Computed values

As1 Be1 P1 Sn1 in No. 9, pair: As P by PET-MAD, in a cluster expansion on structures that the potential relaxed and DFT didn't → disordering temperature from a cluster expansion fitted to a machine-learning potential 80 K, T for full site disorder (MLIP-based CE) 80 K, fraction of antisite defects at 1000 K (ML potential cluster expansion) 50 %, ordering energy ΔE_ord (CE trained on ML potential energies) 3 meV/atom
Al1 Pd6 V1 in No. 123, pair: Al V by PET-OMATPES, in a cluster expansion on structures that the potential relaxed and DFT didn't → disordering temperature from a cluster expansion fitted to a machine-learning potential 270 K, T for full site disorder (MLIP-based CE) 280 K, fraction of antisite defects at 1000 K (ML potential cluster expansion) 50 %, ordering energy ΔE_ord (CE trained on ML potential energies) 4 meV/atom